Simulation summary

| Compound | System | Method | Remark | Result |
|---|---|---|---|---|
| amorphous SiO2 surface with an OH density of 4.1 nm⁻² | reaction phenol → OPh* + H* (by O-H scission, opening one of the surface's Si-O bonds), 1.45 nm² periodic slab, gas held at 10 Pa | transition-state theory on optB88-vdW//r²SCAN+rVV10 | r2SCAN+rVV10 missed its lab check on sticking probabilities; a lower path may exist; one patch of a glass that a learned potential made; the adsorbed and transition states count from slightly different forms of the surface; the slab has a lower form; with estimated vibrations | log10[k(250 °C)/s⁻¹] for the adsorbed precursor state reacting -2.2 |
| a-InGaZnO4 (cooling rate 270 K/ps) | Zn atom (bonded to 4 O; 3.55 Å from the defect) at an O vacancy holding two H (charge +2; as one H on metal and a hydroxyl; the missing O was bonded to 2 In and 1 Ga; nearest metals Ga at 1.8 Å, In at 2.4 Å, Zn at 2.9 Å, In at 3.0 Å and In at 3.7 Å) | r²SCAN | such values missed their lab check; a learned potential made the glass | ⁶⁷Zn quadrupole coupling constant (C_Q) 28.5 MHz; electric field gradient asymmetry parameter 0.52 |
| gas-phase reaction Si(CF3)(OMe)3 → Si(CF3)(OMe)2 + OMe | - | PBE0-D3(BJ) | - | initial-state Si-O bond length for the ligand that is lost 1.612 Å; summed Wiberg-Mayer bond order to the departing ligand 0.80; relaxed force constant of the breaking bond 519 N/m; atoms-in-molecules (AIM) charge on the leaving ligand in the reactant -0.80 e; electronic dissociation energy to frozen fragments 510 kJ mol⁻¹ |
| a-InGaZnO (In:Ga:Zn = 2:1:1) | Ga atom (neighbours O at 1.82, 1.83, 1.86 and 1.92 Å; nearest metal Zn at 3.03 Å; 2.09 Å from the defect) at an O vacancy (charge +2; the missing O was bonded to 1 In, 2 Ga and 1 Zn; nearest metals Ga at 2.1 Å, Ga at 2.2 Å, In at 2.7 Å, Ga at 3.0 Å and Zn at 3.1 Å) | HSE06 on r²SCAN geometries | such values missed their lab check; a learned potential made the glass; includes a lasting rearrangement of the glass | ⁷¹Ga QCC (C_Q) 12.6 MHz; electric field gradient asymmetry parameter 0.57 |
| non-polar orthorhombic HfO2 (space group Pbcn) with substitutional tantalum at 12.5% of cation sites and charge-compensating vacancies at 3.12% of cation sites | σ = 0, single SQS configuration, Hf27Ta4O64 | r²SCAN | not checked against measurements | relative energy with respect to the ferroelectric Pca2_1 phase -9.8 meV per formula unit |
| the gas-phase silylation CuI + Si2H6 → Cu(SiH3) + SiH3I | - | PW6B95-D3(BJ)//ωB97X-D3(BJ) | not checked against measurements | enthalpy change of the reaction at 298 K 27.0 kJ mol⁻¹ |
| amorphous In-Ga-Zn oxide (In:Ga:Zn = 1:3:6) | O atom (neighbours Zn at 1.94 Å (which has 4 O), Zn at 1.95 Å (5 O), Zn at 1.97 Å (4 O), In at 2.08 Å (6 O)), defect-free, quenched sample 2, 1 eV broadening, energy scale calibrated to ZnO's measured peak | r²SCAN with a full core hole | not checked against measurements; a learned potential made the glass | O K-edge XANES peak height (absolute cross section, peak 1 of 2) 1.03 Mb; maximum cross-section σ_max of O K-edge absorption peak 2 of 2 1.03 Mb |
| SiH2Cl2 on a Si(100)-(2×1) slab whose dimer atoms each carry one Cl | molecular adsorption, coverage 0.85 nm⁻² | CCSD(T)-corrected RPA+rSE//r²SCAN+rVV10 | not checked against measurements | adsorption energy (negative if bound) -0.24 eV |
| amorphous Ga-Zn mixed oxide with a molar Ga-to-Zn ratio of 5:1 | Ga atom (neighbours O at 1.85, 1.87, 1.87 and 1.91 Å; H at 2.02 Å; nearest metal Ga at 3.07 Å; 2.02 Å from the defect) at interstitial H (charge 0; as H on metal; nearest metals Ga at 2.0 Å, Ga at 2.4 Å, Ga at 2.9 Å, Ga at 3.0 Å and Ga at 3.0 Å) | LAK on r²SCAN geometries | a learned potential made the glass; this form is never the stable one in HSE06 | s-projected atomic spin population (PAW sphere) -0.003 electrons; p spin population ρ_p inside the atom's PAW sphere 0.004 electrons; n_d↑ − n_d↓ in the atom's PAW sphere 0.016 electrons |
| Σ73 (11 -3 4)[11-2] symmetric tilt grain boundary in bcc W | - | r²SCAN | not checked against measurements | ideal work of separation 5.28 J/m² |
| polar dissociation of an isolated IrOF molecule to IrF⁺ and O⁻ by electron impact | - | r²SCAN-D4//ωB97X-D3(BJ) | not checked against measurements; includes a large, rough spin-orbit shift | 0 K thermochemical threshold energy 14.05 eV |
| reaction MoCp2* → Mo(cyclo[CCHCHCHCH])(Cp)* + H* on Mo(111) | - | optB88-vdW//rev-vdW-DF2 | the same calculation in rev-vdW-DF2 missed its lab check | transition-state energy relative to the adsorbed reactant 0.68 eV |